First-principles data

Compound & Symmetry & Case & Method & Result \\
\hline
PaNi3 & P63/mmc & (10-10) surface, no spin & DFT-r2SCAN & surface formation energy 1.74 J m-2 \\
AlW & No. 129 & - & DFT-PBEsol & V/N 15.2 Å³/atom \\
Ir3HfH & No. 160 & - & DFT-r2SCAN & calculated band gap Eg 0.00 eV \\
Ge5AsTe4 & No. 139 & - & r²SCAN+rVV10 & shear elastic modulus 23 GPa; elastic modulus (E) 59 GPa \\
Cs2Cd2InAlTe6 & C2/c & - & DFT-r2SCAN & enthalpy of formation -0.84 eV/atom \\
In5Tl6AuCs8 & No. 176 & - & DFT-HSE06 & calculated band gap Eg 0.92 eV \\
HfGeSi & No. 63 & - & r²SCAN+rVV10 & incompressibility 131 GPa \\
Hf2CN & No. 141 & - & DFT-r2SCAN & shear elastic modulus 205 GPa; elastic modulus (E) 487 GPa \\
FeYB2 & No. 62 & - & DFT-r2SCAN & incompressibility 134 GPa \\
RuTl2O4 & No. 62 & - & DFT-r2SCAN & incompressibility 24 GPa \\
Ga2V5C3 & No. 166 & - & r²SCAN with the coupling to phonons & Sommerfeld coefficient γ (r2SCAN, SOC-corrected where applicable) 14.17 mJ/(mol K²) \\
LaMg3Sb3 & P63/mmc & - & HSEsol & calculated band gap Eg 0.81 eV \\